DFT results

MACE-MPA-0 (machine-learned potential) run on chalcopyrite GaAs₀.₅Sb₀.₅ finished: volume per atom = 26.6 Å^3/atom
vdW-DF-cx run on MoIr₂Rh₄Ga (P4/mmm, no. 123) (remark: doubtful: it includes the strain energy of another functional's geometry) finished: alloy formation enthalpy from the P4/mmm parent compounds MoRh₆Ga and MoIr₆Ga = 0.081 meV atom⁻¹